Compound & Case & Theory & Remark & Result \\
\hline
clean (110) facet of W & WF6 adsorbed on a full inhibitor layer of butanethiol (bound by BuSH → C4H9S* + ½ H2; 6.1 per nm²), lateral cell area 1.48 nm², under 10 Pa of gas & transition-state theory on rev-vdW-DF2//r2SCAN+rVV10 & not checked against measurements; the adsorbed precursor is ionized, so this holds only at about one per cell; with estimated vibrations & log10 of the fractional coverage of physisorbed or chemisorbed intact molecules in equilibrium with the gas at 400 °C, not counting reactions -6.7 \\
Cl-terminated α-cristobalite SiO$_2$(101) (4.9 Cl/nm²) & MoCl5 adsorbed, lateral cell area 1.63 nm², under 10 Pa of gas & transition-state theory on r2SCAN+rVV10 & not checked against measurements & log10 of the fractional coverage of physisorbed or chemisorbed intact molecules in equilibrium with the gas at 250 °C, not counting reactions -10.1 \\
amorphous HfO$_2$ with 6.7 OH per 100 Å² of surface & tetrakis(dimethylamido)hafnium adsorbed on a full inhibitor layer of butanoic acid (bound by nPrCOOH + OH* → C4H7O2* + H2O; 5.0 per nm²), lateral cell area 1.19 nm², under 10 Pa of gas & transition-state theory on ωB97M-V//r2SCAN+rVV10 & not checked against measurements; one patch of a glass that a learned potential made; with estimated vibrations & log10 of the fractional coverage of physisorbed or chemisorbed intact molecules in equilibrium with the gas at 250 °C, not counting reactions -8.3 \\
bare TiN(100) & tricarbonyl(trimethylenemethane)ruthenium adsorbed on a full inhibitor layer of (dimethylamino)dimethyl(octyl)silane (bound by SiMe2(nOct)(NMe2) → SiC12H28N* + ½ H2; 1.1 per nm²), less one molecule per cell,, 1.78 nm² cell, gas at 10 Pa & transition-state theory on rev-vdW-DF2//r2SCAN+rVV10 & not checked against measurements; its electronic state is in doubt; with estimated vibrations & log10 of the fractional coverage of physisorbed or chemisorbed intact molecules in equilibrium with the gas at 250 °C, not counting reactions -3.9 \\
bare Ru(0001) & tricarbonyl(trimethylenemethane)ruthenium adsorbed on a full inhibitor layer of imidazole (bound by imidazole → C3H3N2* + ½ H2; 4.4 per nm²), 1.57 nm² cell, gas at 10 Pa & transition-state theory on rev-vdW-DF2//r2SCAN+rVV10 & not checked against measurements; with estimated vibrations & log10 of the fractional coverage of physisorbed or chemisorbed intact molecules in equilibrium with the gas at 250 °C, not counting reactions -8.9 \\
clean (111) facet of Cu & bis(diethylamino)silane adsorbed on a full inhibitor layer of butanethiol (bound by BuSH → C4H9S* + ½ H2; 6.1 per nm²), lateral cell area 1.48 nm², under 10 Pa of gas & transition-state theory on r2SCAN+rVV10 & not checked against measurements; with estimated vibrations & log10 of the fractional coverage of physisorbed or chemisorbed intact molecules in equilibrium with the gas at 250 °C, not counting reactions -11.3 \\
bare Pt(111) & tricarbonyl(trimethylenemethane)ruthenium adsorbed on a full inhibitor layer of 3-hexyne (bound by hexyne → C6H9* + ½ H2; 3.0 per nm²), less one molecule per cell,, 1.67 nm² cell, gas at 10 Pa & transition-state theory on optB88-vdW//r2SCAN+rVV10 & not checked against measurements; it binds more strongly between the inhibitors; rates may be too high at low temperature; with estimated vibrations & log10 of the fractional coverage of physisorbed or chemisorbed intact molecules in equilibrium with the gas at 250 °C, not counting reactions -13.3 \\
H-terminated Si(110) (one H per top-layer Si atom) & tetrakis(ethylmethylamido)hafnium adsorbed, lateral cell area 1.25 nm², under 10 Pa of gas & transition-state theory on r2SCAN+rVV10 & not checked against measurements; crowded by its periodic images & log10 of the fractional coverage of physisorbed or chemisorbed intact molecules in equilibrium with the gas at 250 °C, not counting reactions -8.9 \\
amorphous Si$_3$N$_4$ film surface with NH$_2$ and NH site densities of 4.3 and 4.3 nm⁻², respectively & bis(1-dimethylamino-2-propoxo)copper adsorbed, lateral cell area 2.33 nm², under 10 Pa of gas & transition-state theory on rev-vdW-DF2//r2SCAN+rVV10 & not checked against measurements; one patch of a glass that a learned potential made; the slab has a lower form & log10 of the fractional coverage of physisorbed or chemisorbed intact molecules in equilibrium with the gas at 250 °C, not counting reactions -4.3 \\
amorphous MoO$_3$ with an OH density of 4.1 nm⁻², as a model of native Mo oxide & MoO2Cl2 adsorbed on a full inhibitor layer of bis(dimethylamino)dimethylsilane (bound by SiMe2(NMe2)2 + H* → SiC4H12N* + C2H7N; 2.0 per nm²), less one molecule per cell,, lateral cell area 1.46 nm², under 10 Pa of gas & transition-state theory on HSE06-D3(BJ)//r2SCAN+rVV10 & not checked against measurements; one patch of a glass that a learned potential made; with estimated vibrations & log10 of the fractional coverage of physisorbed or chemisorbed intact molecules in equilibrium with the gas at 400 °C, not counting reactions -7.1 \\
clean (110) facet of Mo & Mo(CO)6 adsorbed on a full inhibitor layer of HCOOH (bound by HCOOH → CHO2* + ½ H2; 7.2 per nm²), less one molecule per cell,, lateral cell area 1.54 nm², under 10 Pa of gas & transition-state theory on r2SCAN+rVV10 & not checked against measurements; with estimated vibrations & log10 of the fractional coverage of physisorbed or chemisorbed intact molecules in equilibrium with the gas at 250 °C, not counting reactions -6.5 \\